At the HSE06 on r²SCAN geometries level, an In atom (bonded to 4 O; to 5 O without the defect; 2.19 Å from the defect) at an O vacancy (charge 0; the missing O was bonded to 2 In and 2 Zn; nearest metals In at 1.8 Å, In at 2.2 Å, Zn at 2.5 Å and Zn at 2.6 Å) in low-density amorphous InGaZnO4 (5.24 g/cm³) (remark: such values missed their lab check, which had only other elements; a learned potential made the glass) shows a quadrupole coupling C_Q of ¹¹⁵In of -162 MHz. According to r²SCAN, H migration by the interstitial mechanism in IrAl [Pm-3m] (remark: not checked against measurements; the real crystal is probably full of vacancies, unlike this ideal one) has a migration barrier for diffusion in three dimensions (without zero-point energy) of 0.62 eV and a migration barrier for diffusion in three dimensions (with zero-point energy) of 0.63 eV. According to HSE06 on r²SCAN geometries, a Zn atom (bonded to 5 O at 1.94 to 2.39 Å) in amorphous gallium zinc oxide with an atomic Ga:Zn ratio of 1:1 (melt-quench model no. 1, without defects) (remark: such values missed their lab check; a learned potential made the glass) has a quadrupole coupling C_Q of ⁶⁷Zn of -10.2 MHz. According to scalar-relativistic MP2, an isolated Mo⁰–Tc⁰ atom pair (lowest-lying state found, central collision (b = 0), energy in the centre-of-mass frame) (remark: not checked against measurements; less sure, as one determinant describes the pair poorly; far from CCSD(T), as second order isn't enough) has a distance of closest approach (at 1 eV) of 1.518 Å.